First-principles data

compound & symmetry & theory & remark & energy of mixing from AsP3 and SbP3 in the R3m structure [meV/atom] \\
\hline
As1 P6 Sb1 & No. 6 & HSE06+D3(BJ) & doubtful: it includes the strain energy of another functional's geometry & 6.539 \\